Calculated properties

* C substituting for Si close to the interface of SiO2 with the polar 4H-SiC surfaces, 3.2 Å from interface 1 toward the 4H-SiC bulk, Si face (0001) of 4H-SiC in contact with SiO2, C-coordinated site, CN = 4: HSE06 (remark: one site in one model; one charge is only metastable; this method missed its lab check; includes rebonding) vertical level above valence band of 4H-SiC (charge +1 to 0) 1.09 eV, relaxation energy after the vertical transition (charge +1 to 0) 1.43 eV, mass-weighted displacement ΔQ between the charge states (+1/0) 4.6 amu^½ Å